Computed values

r2SCAN+rVV10 with HSE06 band edges gives hexagonal ZnS (0001)A [4H polytype] with a SiO2 (110) [I-42d] overlayer a valence offset (film less substrate) of -2.04 eV and a conduction offset (film less substrate) of 2.35 eV. Experimentally, the interface of SiO2 with ZnS has a valence band offset of 2.8 eV (ZnS's edge is the higher, (111) face).

r2SCAN+rVV10 gives Pnma Cr3C(010) on P4mm BaTiO3(110) (remark: this method failed a lab check: work of separation) a work of separation of 2.60 J/m².

r2SCAN+rVV10 gives Ia-3 Dy2O3(110) on Ia-3 Lu2O3(110) a work of separation of 3.43 J/m², a shortest distance across of 2.18 Å and an interface dipole of -0.60 eV.

r2SCAN+rVV10 gives TaNi2 (110) on a Zr2InN (0001) substrate a work of separation of 4.46 J/m², a shortest distance across of 2.63 Å and a contact potential of 0.31 eV.

r2SCAN+rVV10 gives the PtCoO2 (01−12)–Al (111) interface (remark: this method failed its lab check) a work of separation of 2.70 J/m², a work of adhesion (at most twice the metal's surface energy) of 2.06 J/m² and a contact angle of 0 degrees.

r2SCAN gives YAu/AlN (10-10) an interface energy of 1.54 J/m².

dielectric-dependent hybrid r2SCAN predicts that stannic selenide (SnSe2) (P-3m1, trigonal) has a calculated band gap with spin-orbit coupling of 1.38 eV. Experiment gives it a band gap of 1.0 eV.

r2SCAN predicts that Fe_i at the SiO2/Si(110) interface (abrupt interface model) (areal density 1.59 × 10¹⁴ cm⁻²) (remark: a nearly equal site gives another shift; an idealized interface; this method failed its lab check) has a segregation energy (from the interior of Si) of 0.11 eV and a potential step from the dopant (rise of SiO2's bands against Si's) of 0.06 eV.

a dielectric-dependent hybrid + spin-orbit coupling gives the β-AlxIn1−xGaO3 (x = 0.5)–β-Ga2O3 heterointerface, strained to β-Ga2O3 (010) (remark: this method failed a lab check: barrier for holes) a hole barrier from the first layer into the second of 0.241 eV.

r2SCAN+rVV10 gives the Ti2N (101)–La (001) interface a work of separation of 2.53 J/m², a work of adhesion (at most twice the metal's surface energy) of 1.68 J/m², a contact angle of 0 degrees and a spacing of 1.93 Å.

a dielectric-dependent hybrid + spin-orbit coupling predicts that the SrxPb1−xTiO3 (x = 0.5)–SrxPb1−xHfO3 (x = 0.5) heterointerface, strained to NdScO3 (001) (remark: this method failed a lab check: barrier for electrons) has an electron barrier from the first layer into the second of 1.392 eV.

r2SCAN+rVV10 predicts that Pt (111) on a cubic GeTe (111) substrate (remark: this method failed a lab check: work of separation) has a work of separation of 1.96 J/m².

r2SCAN+rVV10 with HSE06 band edges predicts that ZrGeO4 (001) with a monoclinic HfZrO4 (001) [ferroelectric hafnia (100)] overlayer has a valence offset (film less substrate) of 0.35 eV and a conduction offset (film less substrate) of 0.25 eV.

r2SCAN+rVV10 with HSE06 band edges predicts that F-43m GaN(110) on P21/c As2Se3(010) has a valence offset (film less substrate) of -1.26 eV and a conduction offset (film less substrate) of -0.22 eV.

r2SCAN+rVV10 gives P-62m TaN(10-10) on I-42d CuGaTe2(103) (remark: this method failed a lab check: work of separation) a work of separation of 2.24 J/m².

r2SCAN+rVV10 with HSE06 band edges predicts that GeSe (100) with a MgTe (10-10) overlayer has a valence offset (film less substrate) of -0.80 eV and a conduction offset (film less substrate) of 0.98 eV.

r2SCAN with HSE06 band edges predicts that Mo5Si3/diamond (100) (remark: this method failed its lab check) has an electron barrier of 4.35 eV and a hole barrier of 0.95 eV.

dielectric-dependent PBE0 gives the Ga2AsP–a-Zr0.9Si0.1O2 interface (remark: a learned potential made the glass; this method failed its lab check) a calculated insulator gap of 5.698 eV.

dielectric-dependent PBE0 gives the AlGaAs2–a-Hf0.7Al0.3O1.85 interface (remark: a learned potential made the glass; this method failed its lab check) a calculated insulator gap of 6.377 eV.

r2SCAN+rVV10 predicts that LiB3O5 (100) on a HfS3 (001) substrate has a work of separation of 0.26 J/m², a shortest distance across of 3.10 Å and an interface dipole of 0.21 eV.

HSE06 + spin-orbit coupling predicts that the MgS0.5Se0.4375Te0.0625–Zn0.875Mg0.125S0.1875Se0.8125 heterointerface, strained to GaAs (001) has an electron barrier from the first layer into the second of -0.404 eV, a hole barrier from the first layer into the second of -0.381 eV, a calculated first layer's gap of 3.316 eV and a calculated second layer's gap of 2.531 eV.

r2SCAN predicts that HfMo2 on H-terminated diamond(001) has an interface energy of 2.81 J/m².

r2SCAN predicts that In substituting for Si at the Si(001)/SiO2 interface (graded model) (areal density 0.42 × 10¹⁴ cm⁻²) (remark: an idealized interface; this method failed its lab check) has a segregation energy (from the interior of Si) of -0.15 eV.

r2SCAN+rVV10 gives cubic TaN (100) on a BaS3 (001) substrate (remark: this method failed a lab check: work of separation) a work of separation of 2.01 J/m².